{"compound": "fluorinated rutile SnO2(110), with 9.3 F per nm²", "system": "top Sn atom (originally bonded to 5 O and 1 F) carrying 1 THF, 1.29 nm² cell", "method": "r2SCAN+rVV10", "remark": "a state may be metastable; sensitive to the slab's thickness", "Bader charge on Sn [e]": 2.59, "total net charge on the ligands (Bader) [e]": 0.14, "outward atomic displacement of Sn [angstrom]": 0.09, "length of the shortest bond between Sn and a surface atom [angstrom]": 2.02, "number of remaining Sn–surface bonds": 5}